Computed values

r2SCAN+rVV10 with HSE06 band edges predicts that the trigonal Tm2O2S(0001)/cubic Si(111) heterointerface (remark: 4f levels left out) has a valence offset (film less substrate) of -2.78 eV and a conduction offset (film less substrate) of 0.231 eV.